{"formula": "near-interface In vacancy at Al₂O₃ on cation-terminated In₀.₅Ga₀.₅As(001)", "case": "9.3 Å into the In0.5Ga0.5As from interface 2, the lower cation-terminated (001) face of In0.5Ga0.5As against Al2O3, at a site bonded to 4 As", "xc": "TASK", "remark": "one site in one model; shallow levels aren't counted; the defect moves or rebonds away from this site", "stable charge with the Fermi level at the VBM of In0.5Ga0.5As [e]": 1, "stable charge with the Fermi level at the CBM of In0.5Ga0.5As [e]": -3}
{"formula": "a P vacancy with added H near the interface of pseudomorphic In0.5Ga0.5As on InP(001)", "case": "2.3 Å into the InP from interface 1", "xc": "HISS", "remark": "one site in one model; shallow levels aren't counted", "stable charge with the Fermi level at the VBM of In0.5Ga0.5As [e]": 2, "stable charge with the Fermi level at the CBM of In0.5Ga0.5As [e]": 0.00}